Calculated properties

Q: What does GFN1-xTB (tight binding) give for monoclinic GeN₄Si₂ (P2₁/m)?
A: The harmonic mean of the directional hole effective masses is 2.093 m0.

Task: estimate the rev-vdW-DF2 result for rhombohedral B₆N₅Sb (R32).
Answer: atomic volume 11.5 Å^3/atom